DFT results

Compound & Space group & Case & Theory & Nearest-neighbor distance of Cd at the dislocation core, charge state -1 [Å] & net atomic charge of Cd at the dislocation core from Löwdin population analysis, charge state -1 [e] & Distance from the dislocation core center to the most stable site, q = -1 [Å] & Excess Voronoi volume of its most stable site in the clean dislocation core, for charge state -1 [%] \\
\hline
cubic BAs (boron monoarsenide) & F$\bar{4}$3m & cadmium on the boron sublattice at the As-core 30° Shockley partial dislocation, Burgers vector 1/6⟨112⟩, line along ⟨110⟩, glide plane (111), core structure: glide set, with its core atoms paired along the line, one defect per 13.5 Å of line & r2SCAN & 2.43 & 1.31 & 2.7 & 6.0 \\